## bismuth-doped HfO₂ in the polar Pca2_1 phase, Bi on 6.25% of cation sites with compensating V_O on 1.56% of O sites, zero external stress, one Hf₃₀Bi₂O₆₃ SQS supercell, one domain, index 1 for the long axis and 3 for the polar axis, pointing along P relative to fluorite
HSE06 results
remark: not checked against measurements
piezoelectric tensor component e33: -1.27 C m⁻²
piezoelectric tensor component e31: -2.08 C m⁻²
piezoelectric tensor component e32: -1.51 C m⁻²
piezoelectric tensor component e15: -0.40 C m⁻²
piezoelectric tensor component e24: 0.47 C m⁻²

## anatase TiO2 (I41/amd), Cu on Ti's site, charge +1, spin 2, about Cs symmetry, nucleus: Cu with 6 O at 1.94 to 2.04 Å, part of the defect and with the most spin
HSE06 results
remark: transition-metal guests' couplings missed their lab check; a lower, rearranged state exists; much of the isotropic part may be the PAW potential's error; the orbital term is left out, and may be large
⁶³Cu isotropic hyperfine constant: -162 MHz

## HCOOH* → HCO* + OH* on Mo(110) precovered with 5.3 Br atoms/nm², periodic surface cell of 1.12 square nanometres
harmonic transition-state theory on r2SCAN+rVV10//rev-vdW-DF2 results
remark: the same calculation in rev-vdW-DF2 missed its lab check on clean surfaces' barriers; the layer rearranges into a higher form than its reference, and a lower one may exist
lg(k_fwd/s⁻¹) at 200 °C: 10.6
lg(k_fwd/s⁻¹) at 300 °C: 11.1
lg(k_fwd/s⁻¹) at 400 °C: 11.4
log₁₀(k_−1/s⁻¹), reverse step, per site with θ = 1 for each reacting adsorbate, T = 300 °C: -3.0

## MgIn (P4/mmm), r2SCAN structure
PBEsol + Boltzmann transport with a constant mean free path results
remark: not checked against measurements
three-axis average of the transverse orbital MR at a field-mean free path product of 100 T nm: 1.1 %
three-axis average of the transverse orbital MR at a field-mean free path product of 1000 T nm: 24 %
orbital LMR at B × MFP = 100 T nm (mean of three axes): 0.36 %
orbital LMR at B × MFP = 1000 T nm (mean of three axes): 6.1 %

## amorphous Ga2O3, O atom (bonded to 3 Ga at 1.82 to 1.99 Å), defect-free, quenched sample 2
r2SCAN results
remark: such values missed their lab check; a learned potential made the glass
C_Q(¹⁷O): 5.05 MHz
EFG tensor asymmetry: 0.74

## beta-Si3N4 (P63/m), Rh on Si's site
r2SCAN with HSE06 band edges results
ZPL of the conduction-band-to-defect transition (initial charge state 0): 3.34 eV
reorganization energy for electron capture by the q = 0 defect: 0.64 eV
⟨ħω⟩ (e⁻ capture, initial q = 0): 102 meV
lower bound on the Huang–Rhys factor S for electron capture in charge state 0: 6.3
classical electron capture barrier ΔEb (initial charge 0): 2.85 eV
full width at half maximum of the emission band at room temperature for electron capture at charge 0: 0.61 eV

## amorphous In-Ga-Zn oxide (In:Ga:Zn = 2:1:3), O atom (bonded to 1 In and 3 Zn; 3.27 Å from the defect) at an O vacancy holding one H (charge -1; as H on metal; the missing O was bonded to 1 In and 2 Zn; nearest metals Zn at 1.9 Å, Zn at 2.2 Å, In at 2.4 Å, In at 2.8 Å and Zn at 3.1 Å)
r2SCAN results
remark: such values missed their lab check; a learned potential made the glass; it may ionize in a larger cell; metals trap two of the electrons, and in HSE06 such forms are almost never as stable as charge +1
C_Q(¹⁷O): -1.58 MHz
EFG tensor asymmetry: 0.42

## Si(110), with one H on each top Si atom, etch step (*Si)(*SiH)2SiH + H2O(g) → (*SiH)2SiH(OH) + *SiH (H2O breaking the Si-Si back bond), 1.25 nm² cell
r2SCAN+rVV10 results
change in surface-normal dipole per cell at the TS vs. the pre-reaction surface (outward positive): 0.27 e Å
q_Hirshfeld(reacting O, TS): -0.12 e
q_Hirshfeld(reacting H, TS): 0.11 e
change in the slab's outward dipole per simulation cell from the unreacted surface to the products before desorption: -0.06 e Å

## H at the (112̄2)[11̄00] symmetric tilt grain boundary of hcp Ru, solute concentration at the boundary of 1 atom/0.95 nm²
RPBE results
remark: the same calculation in r2SCAN missed its lab check
energy change on moving the solute from an interstitial site in bulk Ru to the most stable segregation site: -0.10 eV

## splitting of Ru(C₂H₄)(CO)⁺ in vacuum into neutral Ru(C₂H₄) and the CO cation
ωB97M-V//ωB97X-D3(BJ) results
remark: not checked against measurements
energy of dissociation at 0 K: 9.07 eV

## B₄C (Cm, no. 8), interstitial Ti (Tiᵢ)
r2SCAN with HSE06 band edges results
remark: a lower state may be missing; a charge may not be stable
maximum stable charge state, q_max: 4 e

## Ti substituting for Ru at the Σ3 (111)[1-10] symmetric tilt grain boundary in CsCl-type RuAl, one solute atom per 0.62 nm²
RPBE results
remark: not checked against measurements
lowest segregation energy, referenced to a substitutional site in bulk RuAl (negative values favour segregation): -0.66 eV